DFT results

Compound	Space group	Case	Method	Remark	Result
gas-phase electron–GeCl3(NSi2H6) collision process yielding the GeCl2(NSi2H6)⁺ fragment ion, a neutral Cl atom and 2 free electrons	-	-	B2GP-PLYP-D3(BJ)//ωB97X-D3(BJ)	not checked against measurements	thermochemical threshold energy at 0 K 11.35 eV
TiRhSi	Pnma	relaxed using the r2SCAN functional, b the shortest axis and c the longest	DFT-r2SCAN	-	ballistic conductance per area (across the (001) plane) 0.528 ×10¹⁵ S/m²; ballistic conductance per area (across the (100) plane) 0.405 ×10¹⁵ S/m²; ballistic conductance per area (across the (010) plane) 0.513 ×10¹⁵ S/m²; ballistic conductance per area (across the (110) plane) 0.476 ×10¹⁵ S/m²; ballistic conductance per area (across the (101) plane) 0.482 ×10¹⁵ S/m²; ballistic conductance per area (across the (011) plane) 0.522 ×10¹⁵ S/m²
bare Cu(111)	-	ethanol adsorbed, 0.88 nm² cell	transition-state theory on r2SCAN+rVV10	-	Arrhenius activation energy of molecular desorption (250 °C) 0.55 eV; log10 of the prefactor of molecular desorption in s⁻¹ (250 °C) 15.9; log10 of the rate constant of molecular desorption in s⁻¹ (150 °C) 9.3; log10 of the rate constant of molecular desorption in s⁻¹ (250 °C) 10.6; log10 of the rate constant of molecular desorption in s⁻¹ (350 °C) 11.4; log10 of the rate constant of molecular desorption in s⁻¹ (450 °C) 12.0
tetragonal ZrO2 (P42/nmc)	-	epitaxially strained to the (111) plane of the polar phase at -1% biaxial strain, in its own lowest-energy orientation	DFT (LDA)	not checked against measurements	shortest edge of the pseudocubic cell 5.018 Å; middle edge of the pseudocubic cell 5.020 Å; longest edge of the pseudocubic cell 5.117 Å
4H-SiC	-	Fe_Si, 4H polytype, charge +1, spin 3/2, on the hexagonal site of Si, about C3v symmetry, nucleus: C with 3 Si at 1.89 to 1.91 Å and 1 Fe at 1.95 Å, 1.95 Å from the atom with the most spin, mean of 3 alike	r2SCAN on HSE06 geometries	the ground state is unsure; in a test radical the isotropic part was over 25% off the all-electron value	isotropic ¹³C hyperfine coupling a -6.24 MHz; axial ¹³C hyperfine coupling b (A∥ = a + 2b) -2.90 MHz
Co(CO)3(NO) adsorbed on the clean W(110) surface	-	associative (non-dissociative) adsorption at 0.88 nm⁻²	r2SCAN+rVV10	-	largest change in C-O bond length on adsorption 0.126 Å
amorphous InGaZnO4 with a low mass density of 5.24 g cm⁻³	-	O atom (bonded to 2 In and 1 Ga; 3.04 Å from the defect) at an O vacancy holding one H (charge -1; as H on metal; the missing O was bonded to 2 In and 1 Ga; nearest metals In at 1.6 Å, In at 2.0 Å, In at 2.9 Å, In at 3.5 Å and Ga at 3.5 Å)	DFT-r2SCAN	not checked against measurements; a learned potential made the glass; metals trap two of the electrons, and in HSE06 such forms are almost never as stable as charge +1; without the cell's charged background, about 0.2 eV higher per unit of positive charge; with the core hole its sign may differ	initial-state O 1s binding-energy shift (relative to its element's mean in the defect-free film) 0.12 eV; initial-state O 1s binding-energy shift (relative to the same atom without the defect) -0.34 eV
DEA reaction of an isolated Au(PH3) molecule yielding Au⁻ and neutral PH3	-	-	CCSD(T)//ωB97X-D3(BJ)	not checked against measurements	thermochemical threshold energy at 0 K -1.42 eV
zinc-blende GaP	F-43m	interstitial As, with the pure elements as reservoirs	DFT-HSE06	a lower state may be missing; not checked against measurements	formation energy with Fermi level in mid gap 4.37 eV; most stable charge with Fermi level in mid gap 0.00 e; formation energy with Fermi level at valence band top (charge 0) 4.37 eV; formation energy with Fermi level at valence band top (charge -1) 5.72 eV
clean Ru(0001)	-	reaction Ru(tmm)(CO)3 → C7H5O3Ru* + H* (by C-H scission; Ru(tmm)(CO)3 = tricarbonyl(trimethylenemethane)ruthenium) at a full inhibitor layer of pentanenitrile (bound by BuCN → C5H8N* + ½ H2; 2.5 per nm²), less one molecule per cell,, cell footprint 1.57 nm², gas pressure set to 10 Pa	transition-state theory on optB88-vdW//r2SCAN+rVV10	not checked against measurements; with estimated vibrations	Arrhenius activation energy of the reaction from the adsorbed state (250 °C) 0.51 eV; log10 of the rate constant of the reaction from the adsorbed state in s⁻¹ (250 °C) 8.2; log10 of the reverse rate constant in s⁻¹ (250 °C) 8.7; log10 of the reaction probability per collision (250 °C) 0.0
the gas-phase dissociation TiCl4(OH2)⁻ → TiCl3(OH2)⁻ + Cl	-	-	ωB97M-V//ωB97X-D3(BJ)	not checked against measurements; far from the other functionals	dissociation energy at 0 K 4.26 eV
Al(CH3)Cl2* → AlCl2* + CH3* on Mo(110)	-	-	harmonic transition-state theory on RPBE//rev-vdW-DF2	no saddle, as the path falls straight to the products; a reactant or product has no intact minimum; further bonds break past the saddle	log10 of the backward rate constant in s⁻¹ (300 °C, per site at unit coverages) 7.3
zinc blende AlN with Er on 41.7% of the cation sites	-	stress-free, one quasi-random Al28Er20N48 cell	r2SCAN+rVV10	not checked against measurements	lattice constant a 4.701 Å
one Ta dopant at a first-layer Rh lattice site of the Rh(110) slab	-	-	rev-vdW-DF2	-	height of Ta above the clean surface's top atoms -0.02 Å; displacement of Ta from the lattice site 0.02 Å; distance from Ta to the nearest Rh 2.54 Å; Bader charge of Ta 1.25 e; largest displacement of a host atom 0.05 Å
amorphous SiOCN with 11% H (modelled as Si40O40N18C10H14)	-	one H2 molecule	transition-state theory on rev-vdW-DF2 on r2SCAN+rVV10 geometries	not checked against measurements; the glass is a bond-switching model; uncertain by an order of magnitude or more; a real film may be far more permeable; in some cells the top is approximate, as no saddle converged, or one of the path's saddles is unconfirmed, so the barrier may be too low	log10 of the permeability in mol/(m s Pa) (dilute gas, 25 °C, median over 5 cells) -19.9; log10 of the permeability in mol/(m s Pa) (dilute gas, 200 °C, median over 5 cells) -17.5; log10 of the permeability in mol/(m s Pa) (dilute gas, 400 °C, median over 5 cells) -16.3
amorphous SiO2 with 4.1 OH per nm²	-	reaction [C4H12NSi]* + Ru(chd)(CO)3 → [C4H12NSi]Ru(chd)(CO)2* + CO (Ru(chd)(CO)3 = tricarbonyl(1,3-cyclohexadiene)ruthenium) at a full inhibitor layer of bis(dimethylamino)dimethylsilane (bound by SiMe2(NMe2)2 + H* → SiC4H12N* + C2H7N; 2.1 per nm²), 1.45 nm² cell	HSE06-D3(BJ)//r2SCAN+rVV10	not checked against measurements; one patch of a glass that a learned potential made; the separated products may be too high; the slab has a lower form	reaction energy (from the separated reactants to the separated products) 0.74 eV
one N atom replacing one O atom in amorphous In-Zn oxide (In:Zn atomic ratio 5:1)	-	site: O, original bond lengths: O–Zn 1.97 and 2.01 Å, O–In 2.16 and 2.18 Å	HSE06 (relaxed in HSE06)	a learned potential made the glass; not checked against measurements, and a related check on crystals missed; one site in one model	reaction energy of filling the O vacancy (negative if favourable) (from ½N2, charge 0 when empty and -1 when filled, Fermi level at the conduction band minimum) 0.35 eV; reaction energy of filling the O vacancy (negative if favourable) (from ½N2, charge +2 when empty and -1 when filled, Fermi level at the conduction band minimum) 1.57 eV
C2H2/HfSi(210) (Si termination, lattice parameters b < c < a)	-	-	r2SCAN+rVV10//rev-vdW-DF2	the same calculation in rev-vdW-DF2 missed its lab check on binding energies	harmonic free energy of adsorption at 10 Pa (200 °C) -1.30 eV; harmonic free energy of adsorption at 10 Pa (300 °C) -1.04 eV; harmonic free energy of adsorption at 10 Pa (400 °C) -0.78 eV
wurtzite GaN	P6_3mc	(V_Ga–As_N) defect complex, net magnetization 1 μB (q = -2), 0 μB (q = -3)	DFT-r2SCAN	one charge would lose its carrier to a band; such energies were too low in their lab check	vertical photoionization energy (electron release from charge -3) 0.26 eV; vertical emission energy if radiative (hole capture at charge -3) 2.11 eV
Ru-substituting P at the [001] symmetric tilt Σ5 (210) grain boundary in CsCl-type RuAl	-	most stable site, solute coverage of 1 atom per 1.19 nm²	DFT-r2SCAN	-	shortest P-Ru distance from the solute 2.29 Å; shortest P-Al distance from the solute 2.61 Å; Bader charge of the P solute -0.48 e; Voronoi volume of the P solute 13.2 Å³
Me-amd* + SiCl3* formation from SiCl3N(C(CH3)(NCH3))(CH3)* on (100)-oriented, Co/Si-terminated CoSi	-	Me-amd: N,N'-dimethylacetamidinate	harmonic transition-state theory on r2SCAN+rVV10//rev-vdW-DF2	the same calculation in rev-vdW-DF2 missed its lab check on barriers; a lower, chelated state may have been missed; DFT didn't follow the whole path; the slab's lower magnetic state isn't used	log10 of the forward rate constant in s⁻¹ (200 °C) 9.7; log10 of the forward rate constant in s⁻¹ (300 °C) 10.1; log10 of the forward rate constant in s⁻¹ (400 °C) 10.4
Pd2Si	P-62m	O_i, a further low-energy defect structure, 2 Si adjacent to the O atom, which lies 1.75 Å from the closest ideal Si site	DFT-r2SCAN	-	Bader charge of O -1.58 e; Bader volume of O 10.8 Å³
hydroxylated m-HfO2(-111) slab with 2.3 singly coordinated and 2.3 bridge-bonded OH groups per nm² of surface	-	surface Hf atom (bonded to 6 O, and to O of the adsorbate; 1.9 Å below the adsorbate-free surface's top heavy atom; one of 2 alike) beside intact adsorbed MeSO3H, areal coverage of 0.76 per square nanometer	r2SCAN on r2SCAN+rVV10 geometries	at best metastable, as a reacted form is lower	Bader charge of Hf (ground state) 2.66 e; Bader charge of Hf (with the core hole, counting its charge) 2.81 e; range of the initial-state Hf 4f7/2 shifts over the like atoms (highest less lowest) 0.07 eV
Mo_4/β-Si3N4(10-10), NH2 density 4.5 nm⁻², NH density 4.5 nm⁻²	-	lowest-energy non-flat-lying structure	r2SCAN+rVV10	may include a change of the surface itself	shortest Mo-Mo distance within the cluster 2.20 Å; shortest distance to a surface N atom 2.22 Å; net Bader charge on the cluster 0.13 e; net Hirshfeld spin moment on the cluster 0.0 μB; adhesion energy against the free cluster frozen in this shape (positive if bound) 4.06 eV